Computed values

Calculations on Cu2CdSiTeS3 (Cm) with hybrid DFT (HSE06) yield a formation energy from the elements of -0.5 eV atom⁻¹.

Calculations on Ni5CuGe2 (I4/mmm) with DFT (r2SCAN) yield a formation energy from the elements of -0.2 eV atom⁻¹.

With DFT (r2SCAN), we obtain for MoB<sub>2</sub>O<sub>6</sub> (P-1) a formation energy from the elements of -2.3 eV atom⁻¹.

Calculations on ScAgSCl<sub>2</sub> (P2<sub>1</sub>/m) with DFT (r2SCAN) yield a formation energy from the elements of -1.7 eV atom⁻¹.